Within AM05, orthorhombic Pd2Au3In (Fddd, No. 70) (remark: doubtful: it includes the strain energy of another functional's geometry) is found to have a formation energy from the elements of -0.25 eV atom⁻¹.